| Formula | System | Theory | Remark | Quadrupole coupling C_Q of ¹¹⁵In [MHz] | Field-gradient asymmetry η |
|---|---|---|---|---|---|
| amorphous InGaZnO4 | In atom (bonded to 5 O; to 6 O without the defect; 2.15 Å from the defect) at an O vacancy (charge +2; the missing O was bonded to 3 In and 1 Ga; nearest metals In at 2.2 Å, Ga at 2.4 Å, In at 2.4 Å, In at 2.6 Å and Ga at 3.4 Å) | r2SCAN meta-GGA | such values missed their lab check, which had only other elements; a learned potential made the glass | 231 | 0.74 |